First-principles data

PET-MAD-S 1.6 (machine-learned potential) gives the (100) face of NbW₂Si₆ in C2/m (thickness t = 8.0 Å) a surface energy of 2.08 J/m2.
DFT-PBEsol predicts that AgNaTiO3 in C2/c has an avg. distance from Ag to its 4 NNs of 2.646 Å.
DFT-r2SCAN predicts that the (001) face of C49-titanium disilicide (thickness t = 7.1 Å) has an electronic density of states near the Fermi level (within about 0.2 eV) of 0.419 states/eV per atom.
DFT-PBEsol predicts that Hg substituting for Ga (next to 1 P and 3 Sb) in Ga2PSb in R3m (1 in 16) has a lattice parameter a of 4.081 Å, a c of 40.60 Å, an average distance from the impurity site to the 4 nearest atoms of 2.646 Å and a per-atom volume change ΔV/V_0 of 0.770 %.
DFT-PBEsol gives a (110)-oriented film of iron platinum (approx. thickness: 11 Å, orientation: {100} (parent cubic basis), substitution: Ni for outermost Fe) an electronic density of states near the Fermi level (within about 0.2 eV) of 0.783 states/eV per atom, a spin polarisation of the electronic states near the Fermi level of -27.86 % and a largest local spin magnetic moment μ_spin of 2.995 μ_B.
DFT (LDA) predicts that a nanosheet of SnScSbTe₄ (remark: doubtful) has an electron affinity χ of 3.99 eV.
DFT-PBEsol predicts that the (112̄0) face of CuPt-ordered In₀.₅Ga₀.₅As (thickness t = 8.3 Å) has a mean distance to the closest neighbouring atom of 2.496 Å, a slab thickness between the outermost nuclei of 7.070 Å and a minimum interatomic distance of 2.446 Å.
r2SCAN+D4 gives the (112̄0) face of PbSb2O6-type calcium metaantimonate (thickness t = 5.3 Å) (remark: doubtful: it includes the strain energy of another functional's geometry) a surface energy of 1.41 J/m2.
DFT-r2SCAN predicts that the neutral Oᵢ defect in CdZn₂S₃ in I4̄m2 (30 atoms/cell) has a largest host-atom relaxation distance of 0.590 Å.
PBE+D3(BJ) predicts that the As_S defect in ordered AlSe₀.₇₅S₀.₂₅ in P3m1 (11.1% As doping) has a lattice parameter a of 3.701 Å, a c of 16.03 Å, an average distance from the impurity site to the 3 nearest atoms of 2.427 Å and a per-atom volume change ΔV/V_0 of -0.012 %.
DFT (LDA) gives Si2GeSn in R3m (remark: doubtful: the gap is so narrow that the bands may be crossed or inverted) a computed direct band gap of 0.094 eV.
r2SCAN+D3(BJ) predicts that the neutral Vac_Te defect (site 4 of 4) in a sheet of BiSbSeTe₂ (20-atom simulation cell, with respect to the elemental phases) (remark: doubtful: it includes the strain energy of another functional's geometry) has an energy of formation of 1.38 eV.
PET-OMat-S (machine-learned potential) gives the (010) surface of InAlSb2 in Cm (11.5 Å film) a surface energy of 0.21 J/m2.
DFT (LDA) gives the P_C defect in a sheet of carbon (12.5% P doping) a computed width of the largest electronic gap close to E_F of 0.554 eV and a computed electronic gap between occupied and empty levels of 0.000 eV.
PW91 predicts that the (112̄0) face of CaIn₂P₂ in P6₃/mmc (thickness t = 8.0 Å) has a computed direct band gap of 0.584 eV.
DFT (LDA) gives the neutral Vac_Al defect (next to 6 Al and 6 Ni) in Ni₃Al₅ in C2/m (32 atoms/cell) an electronic density of states near the Fermi level (within about 0.4 eV) of 0.422 states/eV per atom.
WC predicts that the (112̄0) face of NbVC in P3m1 (thickness t = 7.5 Å) has an electronic density of states near the Fermi level (within about 0.2 eV) of 0.756 states/eV per atom.
DFT-r2SCAN gives the (010) face of ordered In₀.₅Ga₀.₅N in Cm (thickness t = 6.8 Å) (remark: doubtful: it includes the strain energy of another functional's geometry) a surface energy of 1.53 J/m2.
DFT-PBEsol gives the neutral Vac_Se defect (site 5 of 5) in Cd₆SSe₅ in Cm (24 atoms/cell) (remark: doubtful: it relaxed to a cell whose proportions differ from the given one's by over 8%) a computed width of the largest electronic gap close to E_F of 1.043 eV and a computed electronic gap between occupied and empty levels of 1.043 eV.
DFT-PBEsol gives a (001)-oriented film of chromium dioxide (~7 Å thick, outermost O replaced by S) a net spin moment of 0.67 Bohr magnetons per atom.
DFT-PBE gives the (001) face of SrAg₂Hg in Cmcm (thickness t = 15.1 Å) a surface energy of 0.62 J/m2.
DFT-PBE gives the neutral Nᵢ defect in Fe₂CoAl in P4/mmm (32-atom simulation cell, with respect to the elemental phases) an energy of formation of -0.52 eV.
PBE0@PBE gives orthorhombic tridymite (silicon dioxide) in C222₁ a computed energy band gap of 8.13 eV. Experimentally, SiO2 (amorphous, fused silica) has a band gap of 9.0 eV (298 K).
DFT-HSE06 gives the W_Mo defect in a sheet of molybdenum ditelluride (substitution level 1/12) an IP of 5.21 eV.
PBE+D3 predicts that InAlS3 in R32 has a computed energy band gap of 1.46 eV.
DFT-r2SCAN gives a neutral Cd-on-Se antisite (next to 3 Cd and 1 Zn) in Cd3ZnSe2Te2 in P3m1 (32-atom cell) an average displacement of first-nearest-neighbor atoms away from the defect site of 0.154 Å and a largest host-atom relaxation distance of 0.406 Å.
HSEsol gives tetragonal perovskite PTO ((001) biaxial strain, ε_∥ = +2%) a computed width of the largest electronic gap close to E_F of 2.838 eV and a computed electronic gap between occupied and empty levels of 2.838 eV.
PBEsol+D3(BJ) gives the (101̄0) face of layered hexagonal aluminum nitride (thickness t = 11.4 Å) an IP of 4.70 eV. When AlN (P63mc) is measured, the ionisation energy is 9.5 eV (air-exposed epitaxial film, unchanged after sputter and anneal, synchrotron ARUPS).
r2SCAN+D3(BJ) predicts that vanadium on the phosphorus site in PAsO₄ in Pnma (substitution level 1/8) has a computed width of the largest electronic gap close to E_F of 3.553 eV and a computed electronic gap between occupied and empty levels of 3.553 eV.
SevenNet-l3i5 (machine-learned potential) predicts that the neutral Ge_Si defect (site 2 of 2) in ordered Ge₀.₅Si₂.₅N₄ in I4̄ (28-atom simulation cell, with respect to the elemental phases) has an energy of formation of 2.46 eV.
HSE06@PBE predicts that the neutral Vac_Te defect (next to 1 Cd and 3 Hg) in CdHgZnTe₃ in P3m1 (24 atoms/cell) has a computed width of the largest electronic gap close to E_F of 1.532 eV and a computed electronic gap between occupied and empty levels of 1.532 eV.
DFT-PBE predicts that the (110) surface of MgSnS2 in P4/mmm (11.2 Å film) has a surface energy of 0.11 J/m2.